According to HSE06 hybrid DFT, TiWO4 (space group #65) (lattice parameters set to TiVO4 values) has a calculated band gap of 0.00 eV. At the DFT (PBEsol) level, CdSnO3 (space group #12) shows an energy of formation of -1.42 eV/atom. According to PBE0@PBE, elpasolite Cs2AgSbCl6 (-2% uniaxial deformation along [001]) has a calculated band gap of 2.93 eV. At the WC level, YSc2InN4 (space group I-4m2) shows a mean electron mass of 0.29 m_e. At the DFT-LDA level, a sheet of TiSnSe4 shows a work function of 5.77 eV. According to DFT (PBEsol), In2O (space group Pn-3m) has a volume of 21.0 Å³/atom. According to rSCAN, TaSbO5 (space group Pm) has a mean electron mass of 0.50 m_e. At the revPBE level, ordered PbGe0.5Sn0.5 (space group #156) shows a volume of 38.4 Å³/atom. According to r2SCAN meta-GGA, anti-CdCl2-type Cs2O (+2.4% biaxial strain parallel to (0001), zero out-of-plane strain) has an energy relative to the unstrained cell of 3.620 meV/atom and a mean in-plane stress, positive in tension of 0.667 GPa. At the DFT (PBEsol) level, NdVO3 (space group Pm-3m) (on the lattice of NdCrO3) shows a density of states within about 0.2 eV of the Fermi level of 1.518 states/eV per atom, a spin polarisation near the Fermi level of 73.93 % and a largest spin moment on one atom of 3.169 μB. At the DFT (PBEsol) level, VZrRuN3 (space group #174) shows a density of states within about 0.2 eV of the Fermi level of 0.561 states/eV per atom. As measured, AuZr2 (I4/mmm) has a = 3.28, c = 11.6 Å (C11b). At the DFT-LDA level, AuZr2 (space group I4/mmm) shows a lattice constant a of 3.246 Å, a lattice constant c of 11.43 Å, a density of 10.47 g/cm³ and a mean distance to the nearest neighbour of 2.932 Å.